DFT results

- Au$_{3}$In$_{3}$Sb in R$\bar{3}$: r2SCAN mean atomic volume 24.6 Å3/atom
- Co$_{4}$PdPt$_{5}$ in P4/mmm: r2SCAN mean atomic volume 13.7 Å3/atom